ωB97M-V/SMD//B3LYP-D4 with no outer waters gives the dication [Au(CH₃N₅)(OH)(H₂O)₂]²⁺ in water (square planar, singlet, ligand bound by 1 ring N, protonated at ring N; ligand, in any protonation state: 5-aminotetrazolate) an Au–N(ring) Wiberg bond index of 0.48, an Au–hydroxido Wiberg BO of 0.61, a lowest Au–O(H2O) WBI of 0.28 and a largest Au–O(water) Wiberg bond index of 0.32.